## cesium cadmium triiodide in Pnma
HSE06 results
calculated minimum direct energy gap: 1.56 eV